formula	symmetry	system	method	electron affinity [eV]
monoclinic GaInS3(010) surface	Cm, #8	film thickness 5.8 Å	HSE06@PBE	4.06